DFT results

the F-43m InAs host with titanium incorporated at 3.12% of the indium lattice positions (5.6×10²⁰ cm⁻³) (periodic array of neutral dopants, undoped r2SCAN+rVV10 lattice, site symmetry -42m, no SOC) was studied in TASK on r²SCAN geometries (remark: not checked against measurements; another form is close in energy, and other methods may prefer it), where its average energy of the lowest minority-spin Ti d-like level in the conduction band referenced to the VBM equals 2.09 eV, its bottom edge of the lowest Ti d level (minority spin) in the CB relative to the VBM equals 2.00 eV, its upper edge of the lowest minority-spin Ti d band in the conduction band, above the VBM equals 2.13 eV, its percent occupancy of the lowest minority-spin Ti d resonant level in the conduction band equals 0.0 % and its localization on Ti of the lowest minority-spin Ti d level in the CB equals 60 %.